Computed values

We ran r2SCAN+U on Na6MnCl8 (space group Fm-3m) and found that its mean Na on-site force constant is 36 N/m, its mean Mn on-site force constant is 85 N/m and its mean Cl on-site force constant is 50 N/m.

When holes in TlCuZrS3 (space group Cmcm) is calculated with r2SCAN + SOC (remark: The undoped crystal's own electrons and holes change the coefficient by 10 μV/K or more up to 10¹⁹ per cm³ at 900 K, and the second set's often at heavier doping and lower temperature too. Those values hang on the gap, and on giving electrons and holes the same relaxation time. r2SCAN usually makes a gap too narrow. HSE06 gives these bands a gap of 1.54 eV), the thermoelectric power at 300 K and a carrier density of 1e+18 cm⁻³ is 543 μV/K, the thermoelectric power at 300 K and a carrier density of 1e+19 cm⁻³ is 345 μV/K, the thermoelectric power at 300 K and a carrier density of 1e+20 cm⁻³ is 151 μV/K and the thermoelectric power at 300 K and a carrier density of 1e+21 cm⁻³ is 37 μV/K.

When B2CNi2Y (space group I4/mmm) is calculated with r²SCAN, the mean atomic volume is 10.7 Å3/atom.

We ran r²SCAN on CuGaSe4Si (space group I-4) and found that its wavenumber ν̃ of the most intense IR line is 413 cm⁻¹, its integrated intensity of the strongest infrared absorption band is 564 km/mol, its total IR intensity is 1589 km/mol and its highest LO frequency of the IR-active modes is 428 cm⁻¹.

When CsBa2Br5 (space group P21/c) (at 300 K) is calculated with r2SCAN+rVV10, the lattice thermal conductivity κL is 0.47 W m⁻¹ K⁻¹, the lattice thermal conductivity κl in the absence of isotopic disorder is 0.47 W m⁻¹ K⁻¹, the lattice thermal conductivity κL for 100 nm grains is 0.42 W m⁻¹ K⁻¹, the lattice thermal diffusivity αL is 0.42 mm²/s, the heat capacity at constant volume (Cv) is 1.11 MJ/(m³ K) and the heat-capacity-weighted anharmonic linewidth (% of frequency) is 4.3.

We ran HSE06 + SOC on mobile electrons in F6GaNb (space group R-3) (remark: The electrons are so heavy that they may hop rather than move in bands, which the calculation assumes) and found that its thermoelectric power at 300 K and a carrier density of 1e+18 cm⁻³ is -777 μV/K, its thermoelectric power at 300 K and a carrier density of 1e+19 cm⁻³ is -579 μV/K, its thermoelectric power at 300 K and a carrier density of 1e+20 cm⁻³ is -381 μV/K and its thermoelectric power at 300 K and a carrier density of 1e+21 cm⁻³ is -188 μV/K.

We ran r²SCAN on Cs2NaTlF6 (space group Fm-3m) and found that its highest phonon frequency ω_max is 456 cm⁻¹, its centroid of the phonon DOS is 177 cm⁻¹, its first-moment Debye temperature is 339 K, its widest gap in the phonon density of states is 57 cm⁻¹, its zero-point energy is 32.9 meV per atom and its specific heat at constant volume at 298 K is 0.379 kJ/(kg K).

We ran r2SCAN + SOC on mobile electrons in GaNbO5Sr (space group C2/c) and found that its thermoelectric power at 900 K and a carrier density of 1e+18 cm⁻³ is -760 μV/K, its thermoelectric power at 900 K and a carrier density of 1e+19 cm⁻³ is -562 μV/K, its thermoelectric power at 900 K and a carrier density of 1e+20 cm⁻³ is -368 μV/K and its thermoelectric power at 900 K and a carrier density of 1e+21 cm⁻³ is -193 μV/K.